When Sc3HfN4 in C2/m is calculated with r2SCAN, the net moment is 0.00 μB per atom.
When Cs3Sc(PO4)2 in P-3m1 is calculated with r2SCAN, the net moment is 0.00 μB per atom.